First-principles data

r2SCAN meta-GGA run on Pr4O4Se3 [Amm2] (remark: 4f moments left out) finished: magnetization M = 0.00 μ_B/atom
r2SCAN+rVV10 run on InSe [Pnnm, #58] finished: largest principal effective mass of holes = 0.76 m₀, VB1–VB2 splitting at the VBM = 0.81 eV, smallest splitting between the lowest and next conduction bands near the conduction band minimum = 0.82 eV, minimum splitting between the top two valence bands near the VBM = 0.52 eV, energy separation between the CBM and the opposite-spin conduction band edge = 0.00 eV, magnitude of the exchange splitting of the valence band edge = 0.00 eV; vs experiment: InSe (γ, R3m): hole mass = 0.73 m_e (in the basal plane, photoluminescence)